Calculated properties

RaBa4O5 (space group P63/mmc); r²SCAN+rVV10; ΔE_f: -2.77 eV atom⁻¹
tau7-Fe2Al3Si3; r2SCAN; shear modulus: 100 GPa; E: 248 GPa
Nb6Si5 (space group Ibam); r2SCAN; magnetization M: 0.00 μB per atom
HgZn2Al3 (space group P63/mmc); r2SCAN; calculated bandgap energy: 0.00 eV